We ran HSEsol on RbOs2O6 beta-pyrochlore and found that its site-resolved spin magnetic moment of Os is 1.15 Bohr magnetons. When rutile-type OsO2 is calculated with r²SCAN, the site-resolved spin magnetic moment of Os is 0.45 Bohr magnetons.